We ran DD-PBE0 on CdPSeS2 in C2/m and found that its calculated electronic band gap is 2.74 eV. We ran r2SCAN meta-GGA on ZnSiN2 in P3m1, No. 156 and found that its calculated electronic band gap is 1.18 eV. When Y6MoO12 in R-3, No. 148 ([11-20] axis strained by +3%, remaining dimensions unchanged) is calculated with HLE17, the calculated electronic band gap is 2.34 eV. When TiTaCu in P4/nmm (on the lattice of TiWCu) is calculated with HISS+SOC, the calculated electronic band gap is 0.00 eV. When Zr2TaSiC4 in P3m1, No. 156 (biaxial ε_∥ = -1.5%, (11-20) plane) is calculated with v2-sregTM, the calculated electronic band gap is 0.00 eV. We ran HSE12s+SOC on stannite-type Cu2HgGeS4 (strained +1.12% in shear between [001] and [110]) and found that its calculated electronic band gap is 1.45 eV. In the lab, unstrained Cu2HgGeS4 (high-temperature orthorhombic, Pmn21) shows a band gap of 1.6 eV. When TaZr3Mo3Al in R3, No. 146 is calculated with HISS, the calculated electronic band gap is 0.00 eV. When ordered In0.75Al0.25As in P3m1, No. 156 (biaxial ε_∥ = +1.5%, (0001) plane) is calculated with r2SCAN meta-GGA, the calculated electronic band gap is 0.49 eV.